crystal; space group; case; theory; remark; result
Mo1 Nb2 Ni1; P4/mmm, tetragonal; vanadium-on-niobium substitution, site fraction 1/16; r2SCAN meta-GGA; doubtful: the result may have an error that comes from the set-up or the analysis; substitution energy E_sub -0.2 eV
Ge2 Se8 Si1 Sn1; P2, monoclinic; gallium-on-germanium substitution (site 2 of 2), site fraction 1/8; HSE06 hybrid DFT; doubtful: the k-mesh, or the interpolation on it, may be too coarse; calculated largest spacing between adjacent energy levels near the Fermi level 2.241 eV
NaBiHf2O6; C2/m; Nb substituting for Hf, 1 in 6; r2SCAN meta-GGA; doubtful; substitution energy E_sub 2.6 eV
Nb3V3Pt2; R32; (10-10) surface, 10.1 Å film; GGA-PBEsol; -; E_vac − EF 4.2 eV